First-principles data

compound  space group  method  remark  result
NaAlSeS  No. 46  r2SCAN+rVV10  -  static k value 13.1
Rb<sub>2</sub>CuAlSb<sub>2</sub>  No. 59  r2SCAN+rVV10 with independent particles and HSE06's gap, where absorption reaches 1 per μm  by direct transitions alone, 0.12 eV above the indirect gap  photon energy at α = 1 × 10⁴ cm⁻¹ 0.73 eV
RhSeI  No. 186  DFT (PBE)  -  formation energy per atom -0.30 eV per atom
Ti<sub>2</sub>PtH<sub>2</sub>  No. 139  DFT (r2SCAN)  -  density ρ 9.71 g cm⁻³; cohesive energy per atom 4.59 eV per atom; electronic density of states at the Fermi level N(E<sub>F</sub>) 0.61 per eV per atom